Calculated properties

| compound | space group | case | method | remark | work function [eV] | measured |
|---|---|---|---|---|---|---|
| BaSn$_3$ | - | (0001) surface slab, about 8 Å thick, with Pb for the outermost Sn | LDA | doubtful | 3.52 | - |
| Ca2Y2Au3 | R-3m | (10-11) surface, 8.5 Å film | GGA-PBEsol | - | 2.93 | - |
| Hf2Zr2CN | Cmmm | (100) surface, 15.1 Å film | GAM | - | 3.36 | - |
| tetragonal Pt$_3$CuAl$_2$ | P4/mmm, tetragonal | (110) surface, 4.0 Å film | TASK | - | 4.53 | - |
| trigonal PdAuSnSb | P3m1, trigonal | (11$\bar{2}$0) surface, 8.4 Å film | LDA | - | 4.83 | - |
| orthorhombic YPd$_2$Si | Pnma, orthorhombic | (100) surface, 10.9 Å film | HSE06 | - | 4.41 | - |
| SrLa2Cu6 | P6/mmm | (10-10) surface, 12.8 Å film | r2SCAN+SOC | - | 3.23 | - |
| rhombohedral Ba$_2$Pt$_2$Al | R$\bar{3}$m, rhombohedral | (10$\bar{1}$0) surface, 6.3 Å film | HSE06 | - | 2.86 | - |
| WMoSi2 | P4mm | (110) surface, 11.2 Å film | HSE06 | - | 4.57 | - |
| cubic RuCoGa$_2$ | Fm$\bar{3}$m, cubic | (110) surface, 10.3 Å film | MGGAC | - | 4.84 | - |
| Au3AgSn2 | Cmcm | (100) surface, 12.0 Å film | r2SCAN+SOC | - | 4.31 | - |
| AlB2-type VB$_2$ | P6/mmm, hexagonal | (10$\bar{1}$1) surface, 15.6 Å film | mBEEF | - | 4.75 | VB2 (P6/mmm): work function = 3.95 eV (thermionic emission) |
| orthorhombic AgCu$_3$ | Imma, orthorhombic | (110) surface, 7.9 Å film | HSE06 | - | 4.22 | - |
| rhombohedral Cs$_3$K$_2$AuAs$_2$ | R$\bar{3}$m, rhombohedral | (11$\bar{2}$0) surface, 6.0 Å film | N12 | - | 1.11 | - |
| tetragonal Ti$_2$Fe | I4/mmm, tetragonal | (110) surface, 8.3 Å film | LDA | - | 4.15 | - |
| MgZr2Ti | P4/mmm | (110) surface, 8.5 Å film | r²SCAN | - | 3.72 | - |